Calculated properties

## La2Rh3Al intermetallic [R-3m]
r2SCAN results
G-modulus: 42 GPa
Young's modulus: 112 GPa